DFT results

At the ωB97X-D3(BJ) level, the product adduct of the vapor-phase abstraction step Ti(CH₃)Cl₃ + SiH₃ → Ti(CH₃)Cl₂ + SiH₃Cl (S = 1/2) shows a d(Ti–Cl) for the bond broken by the reaction of 2.49 Å, a MBO of the Ti–Cl bond that breaks in the reaction of 0.40, a d(Si–Cl) for the bond formed by the reaction of 2.12 Å and a MBO of the Si–Cl bond that forms in the reaction of 0.90.